Calculated properties

harmonic transition-state theory on r²SCAN+rVV10//rev-vdW-DF2 gives the surface reaction CCCC_ads → CCC_ads + C_ads at the Co/Si-terminated (100) surface of CoSi (remark: the same calculation in rev-vdW-DF2 missed its lab check on barriers; the surface itself rearranges; the slab's lower magnetic state isn't used) a log10 kf(200 °C) in s⁻¹ of 3.2, a log10 kf(300 °C) in s⁻¹ of 4.7, a log10 kf(400 °C) in s⁻¹ of 5.8 and a 300 °C reverse rate constant per site at unit coverages, log10(k/s⁻¹) of 7.2. harmonic transition-state theory on rev-vdW-DF2 predicts that the reaction Rh(CH2CHCH)(CO)2* → Rh(CO)2* + CH2CHCH* on Rh(211) (remark: this method missed its lab check on barriers) has a log10 kf(200 °C) in s⁻¹ of 10.1, a log10 kf(300 °C) in s⁻¹ of 10.6, a log10 kf(400 °C) in s⁻¹ of 11.0 and a 300 °C reverse rate constant per site at unit coverages, log10(k/s⁻¹) of 10.1. harmonic transition-state theory on optB88-vdW//rev-vdW-DF2 gives the reaction Al(CH3CH(CH2)CH3)2(Cp)* → Al(CH3CH(CH2)CH3)(Cp)* + CH3CH(CH2)CH3* on Al-terminated γ-TiAl(110) (remark: the same calculation in rev-vdW-DF2 missed its lab check on barriers; the saddle has no imaginary mode on a rigid slab) a log10 kf(200 °C) in s⁻¹ of 12.0, a log10 kf(300 °C) in s⁻¹ of 12.1, a log10 kf(400 °C) in s⁻¹ of 12.2, a 300 °C reverse rate constant per site at unit coverages, log10(k/s⁻¹) of 6.0 and a base-10 logarithm of the reactive sticking coefficient at 300 °C of -0.1. harmonic transition-state theory on r²SCAN+rVV10//rev-vdW-DF2 predicts that the surface reaction Al(CH3)2Cl_ads → Al(CH3)Cl_ads + CH3_ads over Mo(111) (remark: the same calculation in rev-vdW-DF2 missed its lab check on barriers) has a log10 kf(200 °C) in s⁻¹ of 7.2, a log10 kf(300 °C) in s⁻¹ of 8.1, a log10 kf(400 °C) in s⁻¹ of 8.7, a 300 °C reverse rate constant per site at unit coverages, log10(k/s⁻¹) of 8.5 and a base-10 logarithm of the reactive sticking coefficient at 300 °C of 0.0. harmonic transition-state theory on optB88-vdW//rev-vdW-DF2 gives SiF3N(CH3)2(ads) → N(CH3)2(ads) + SiF3(ads) on hexagonal MoSi2(10-11) (Si termination) (remark: the same calculation in rev-vdW-DF2 missed its lab check on barriers; the saddle is mainly another motion than the bond's breaking) a log10 kf(200 °C) in s⁻¹ of 4.4, a log10 kf(300 °C) in s⁻¹ of 5.5, a log10 kf(400 °C) in s⁻¹ of 6.3, a 300 °C reverse rate constant per site at unit coverages, log10(k/s⁻¹) of 3.1 and a base-10 logarithm of the reactive sticking coefficient at 300 °C of -6.2. harmonic transition-state theory on rev-vdW-DF2 gives the reaction WCp2* + O* → W(Cp)* + cyclo[CH(O)CHCHCHCH]* on W(110) (remark: this method missed its lab check on barriers; the saddle is only one stage's, and another may be higher; DFT didn't follow the whole path) a log10 of the forward rate constant in site⁻¹ s⁻¹ at 200 °C and unit coverages of -12.5, a log10 of the forward rate constant in site⁻¹ s⁻¹ at 300 °C and unit coverages of -8.1, a log10 of the forward rate constant in site⁻¹ s⁻¹ at 400 °C and unit coverages of -5.0 and a 300 °C reverse rate constant per site at unit coverages, log10(k/s⁻¹) of 7.1. harmonic transition-state theory on RPBE//rev-vdW-DF2 gives the reaction CNH* → NH* + C* on Si-terminated C54-TiSi2(111) (remark: the surface itself rearranges) a log10 kf(200 °C) in s⁻¹ of 7.8, a log10 kf(300 °C) in s⁻¹ of 8.8, a log10 kf(400 °C) in s⁻¹ of 9.5 and a 300 °C reverse rate constant per site at unit coverages, log10(k/s⁻¹) of -0.6. harmonic transition-state theory on r²SCAN+rVV10//rev-vdW-DF2 gives the elementary step chain-C6* → CCCCC* + C* on CoSi2(111) (Si termination) (chain-C6: a chain of bare carbon atoms) (remark: the same calculation in rev-vdW-DF2 missed its lab check on barriers; the surface itself rearranges) a log10 kf(200 °C) in s⁻¹ of -1.1, a log10 kf(300 °C) in s⁻¹ of 1.4 and a log10 kf(400 °C) in s⁻¹ of 3.2. harmonic transition-state theory on optB88-vdW//rev-vdW-DF2 predicts that decomposition of surface-bound cyclo[C(C(C)(CH3))CHCC(CH2)CHCH] to adsorbed cyclo[C(C(C)(CH3))CCC(CH2)CHCH] and adsorbed H over Ru(0001) (remark: the same calculation in rev-vdW-DF2 missed its lab check on barriers) has a log10 kf(200 °C) in s⁻¹ of 5.8, a log10 kf(300 °C) in s⁻¹ of 7.2, a log10 kf(400 °C) in s⁻¹ of 8.2 and a 300 °C reverse rate constant per site at unit coverages, log10(k/s⁻¹) of 7.5. harmonic transition-state theory on rev-vdW-DF2 predicts that the elementary step CH3CH(CH3)NC(CH3)NC(CH2)CH3* + * → CH3CH(CH3)NC(CH3)NC(CH2)CH2* + H* on Cu(111) (remark: this method missed its lab check on barriers) has a log10 kf(200 °C) in s⁻¹ of 3.3, a log10 kf(300 °C) in s⁻¹ of 5.0, a log10 kf(400 °C) in s⁻¹ of 6.2 and a 300 °C reverse rate constant per site at unit coverages, log10(k/s⁻¹) of 7.3. harmonic transition-state theory on RPBE//rev-vdW-DF2 predicts that the dissociation of adsorbed NO into adsorbed N and O on Si-terminated tetragonal WSi2(112) (remark: the surface itself rearranges) has a log10 kf(200 °C) in s⁻¹ of 11.5, a log10 kf(300 °C) in s⁻¹ of 11.8, a log10 kf(400 °C) in s⁻¹ of 12.0 and a 300 °C reverse rate constant per site at unit coverages, log10(k/s⁻¹) of -10.3. harmonic transition-state theory on rev-vdW-DF2 gives the reaction cyclo[CH2CHCHCHCHCH]* → C6H6* + H* on Ir(211) (remark: this method missed its lab check on barriers) a log10 kf(200 °C) in s⁻¹ of 8.0, a log10 kf(300 °C) in s⁻¹ of 9.0, a log10 kf(400 °C) in s⁻¹ of 9.8 and a 300 °C reverse rate constant per site at unit coverages, log10(k/s⁻¹) of 3.6. harmonic transition-state theory on rev-vdW-DF2 predicts that CH3NH2* dissociation to CH2NH2* and H* on NiSi(010) with mixed Ni/Si termination (indexed with b < a < c) (remark: this method missed its lab check on barriers) has a log10 kf(200 °C) in s⁻¹ of -0.8, a log10 kf(300 °C) in s⁻¹ of 1.5, a log10 kf(400 °C) in s⁻¹ of 3.1, a 300 °C reverse rate constant per site at unit coverages, log10(k/s⁻¹) of -1.8 and a base-10 logarithm of the reactive sticking coefficient at 300 °C of -3.5. harmonic transition-state theory on rev-vdW-DF2 predicts that the splitting of surface-bound SiIN(CH3)2 into surface-bound N(CH3)2 and SiI on the Si-terminated (210) face of TiSi (b shortest, a longest) (remark: this method missed its lab check on barriers) has a log10 kf(200 °C) in s⁻¹ of 4.4, a log10 kf(300 °C) in s⁻¹ of 6.0, a log10 kf(400 °C) in s⁻¹ of 7.2 and a 300 °C reverse rate constant per site at unit coverages, log10(k/s⁻¹) of 10.5. harmonic transition-state theory on RPBE//rev-vdW-DF2 predicts that the reaction Ti(C2H5)CpCl2* → Ti(C2H4)CpCl2* + H* on Al-terminated Al3Ti(110) (remark: a bond is so stretched that an adsorbate may be little more than its pieces; the barrier may be too low, as DFT didn't follow the whole path; the barrier may be far too high, as the path may not begin at the reactant's lowest pose) has a log10 kf(200 °C) in s⁻¹ of 4.5, a log10 kf(300 °C) in s⁻¹ of 5.9 and a log10 kf(400 °C) in s⁻¹ of 6.9. harmonic transition-state theory on RPBE//rev-vdW-DF2 predicts that the reaction Ti(NH2)CpCl* → TiCpCl* + NH2* on N/Ti-terminated TiN(100) has a log10 kf(200 °C) in s⁻¹ of 0.0, a log10 kf(300 °C) in s⁻¹ of 2.3, a log10 kf(400 °C) in s⁻¹ of 3.8 and a 300 °C reverse rate constant per site at unit coverages, log10(k/s⁻¹) of 9.5. harmonic transition-state theory on RPBE//rev-vdW-DF2 predicts that AlH3(N(CH3)3)* decomposition to AlH3* and N(CH3)3* on the aluminum-terminated (100) surface of RuAl has a log10 kf(200 °C) in s⁻¹ of 8.3, a log10 kf(300 °C) in s⁻¹ of 9.3, a log10 kf(400 °C) in s⁻¹ of 10.0, a 300 °C reverse rate constant per site at unit coverages, log10(k/s⁻¹) of 10.2 and a base-10 logarithm of the reactive sticking coefficient at 300 °C of 0.0. harmonic transition-state theory on optB88-vdW//rev-vdW-DF2 predicts that the surface reaction Al(C2H5)(ads) + H(ads) → Al(ads) + C2H6(ads) on Al/Sc-terminated Al3Sc(111) (remark: the same calculation in rev-vdW-DF2 missed its lab check on barriers) has a log10 of the forward rate constant in site⁻¹ s⁻¹ at 200 °C and unit coverages of -7.8, a log10 of the forward rate constant in site⁻¹ s⁻¹ at 300 °C and unit coverages of -4.1, a log10 of the forward rate constant in site⁻¹ s⁻¹ at 400 °C and unit coverages of -1.5 and a 300 °C reverse rate constant per site at unit coverages, log10(k/s⁻¹) of -2.8. harmonic transition-state theory on optB88-vdW//rev-vdW-DF2 predicts that the decomposition of adsorbed Mo(NH2)Br to adsorbed MoBr and NH2 over the Mo/N-terminated (001) surface of β-Mo2N (remark: the same calculation in rev-vdW-DF2 missed its lab check on barriers; the program warned about an electronic state) has a log10 kf(200 °C) in s⁻¹ of 1.1, a log10 kf(300 °C) in s⁻¹ of 3.2, a log10 kf(400 °C) in s⁻¹ of 4.7 and a 300 °C reverse rate constant per site at unit coverages, log10(k/s⁻¹) of 9.2. harmonic transition-state theory on r²SCAN+rVV10//rev-vdW-DF2 gives the reaction SiBrI* → SiBr* + I* on Si-terminated HfSi(210) (axes b < c < a) (remark: the same calculation in rev-vdW-DF2 missed its lab check on barriers) a log10 kf(200 °C) in s⁻¹ of 10.7, a log10 kf(300 °C) in s⁻¹ of 11.0, a log10 kf(400 °C) in s⁻¹ of 11.3 and a 300 °C reverse rate constant per site at unit coverages, log10(k/s⁻¹) of 10.0. harmonic transition-state theory on r²SCAN+rVV10//rev-vdW-DF2 predicts that the reaction CuI* + Al* → AlI* + Cu* on Al-terminated θ-CuAl2(001) (remark: the same calculation in rev-vdW-DF2 missed its lab check on barriers; the saddle is only one stage's, and another may be higher; a lower minimum lies just before the saddle; DFT didn't follow the whole path) has a log10 of the forward rate constant in site⁻¹ s⁻¹ at 200 °C and unit coverages of 8.9, a log10 of the forward rate constant in site⁻¹ s⁻¹ at 300 °C and unit coverages of 9.7 and a log10 of the forward rate constant in site⁻¹ s⁻¹ at 400 °C and unit coverages of 10.1. harmonic transition-state theory on r²SCAN+rVV10//rev-vdW-DF2 gives the decomposition of adsorbed Al(CH3CH(CH2)CH3)F to adsorbed AlF and CH3CH(CH2)CH3 on the Al/Co termination of CoAl(110) (remark: the same calculation in rev-vdW-DF2 missed its lab check on barriers; the slab's lower magnetic state isn't used) a log10 kf(200 °C) in s⁻¹ of 11.1, a log10 kf(300 °C) in s⁻¹ of 11.2, a log10 kf(400 °C) in s⁻¹ of 11.3 and a 300 °C reverse rate constant per site at unit coverages, log10(k/s⁻¹) of 6.4. harmonic transition-state theory on optB88-vdW//rev-vdW-DF2 predicts that the reaction SiBr2N(CH3)2* → SiBrN(CH3)2* + Br* on Si-terminated ZrSi2(021) (axes c < a < b) (remark: the same calculation in rev-vdW-DF2 missed its lab check on barriers; no saddle, as the path falls straight to the products) has a log10 kf(200 °C) in s⁻¹ of 12.1, a log10 kf(300 °C) in s⁻¹ of 12.2, a log10 kf(400 °C) in s⁻¹ of 12.3 and a 300 °C reverse rate constant per site at unit coverages, log10(k/s⁻¹) of 5.6. harmonic transition-state theory on RPBE//rev-vdW-DF2 predicts that the dissociation of adsorbed Mo(C6H6) into adsorbed Mo and adsorbed C6H6 on the Si-terminated Mo3Si(110) surface (remark: a much lower path may exist; DFT didn't follow the whole path) has a log10 kf(200 °C) in s⁻¹ of -18.4, a log10 kf(300 °C) in s⁻¹ of -13.2, a log10 kf(400 °C) in s⁻¹ of -9.5 and a 300 °C reverse rate constant per site at unit coverages, log10(k/s⁻¹) of -1.2.